Simulation summary

zinc selenide, ε$_{biax}$ = +3% in the (001) plane, all other strains zero | DFT-PBE | calculated direct band gap 0.934 eV; vs measured: unstrained ZnSe (zincblende, F-43m): band gap = 2.67 eV
Ga$_3$AlIn$_2$N$_6$ in P31m, uniaxial strain ∥ [1$\bar{1}$00]: +3%, transverse dimensions constant | DFT-PBEsol | m$_e$* 0.12 mₑ
HfNiGe in F$\bar{4}$3m, +1% (001) biaxial strain | MACE-MPA-0+D3(BJ) (machine-learned potential) (remark: without LO-TO splitting) | maximum zone-center phonon frequency (no LO-TO splitting) 227 1/cm
AuInSn2 in P-3m1 | DFT-PBE | average volume per atom 28 A^3/atom
KLaSn$_2$O$_6$ in P4/mmm, +1% (001) biaxial strain | DFT (r2SCAN) | strain energy E$_s$ 2.457 meV/atom | avg. in-plane stress (+ = tension) 3.202 GPa
Ti in P6/mmm | rVV10 (remark: without LO-TO splitting) | maximum zone-center phonon frequency (no LO-TO splitting) 220 1/cm
Mg$_3$Zn$_5$S$_7$Se in P3m1, -1% (11$\bar{2}$0) biaxial strain | DFT-PBEsol | calculated direct band gap 1.684 eV
strontium gallium tantalate in I4/m, +0.5% (001) biaxial strain | mBJ | calculated direct band gap 5.221 eV
Zr$_2$Nb$_2$MoC$_5$ in R$\bar{3}$m | DFT-PBE | average volume per atom 12 A^3/atom
trigonal Mo3ReS4Se4 in P3m1 | DFT-PBE | near-Fermi-level density of states (DOS, window half-width ≈ 0.4 eV) 0.266 states/eV per atom
Pb$_2$Ti$_2$N$_3$F$_3$ in Pmmm | DFT-PBE | theoretical density 7.511 g/cm3 | average nearest-neighbor distance 2.176 Å | unit cell dimension a 3.977 Å | unit-cell parameter b 4.003 Å | lattice constant c 8.460 Å | mean distance d$_{avg}$ of the 6 nearest atoms from the Ti site 2.052 Å
Tl in P63/mmc | PBE+D3(BJ) | c-axis resistivity scaling figure of merit (ρ$_{0λ}$) 8.902 10⁻¹⁶ Ω m²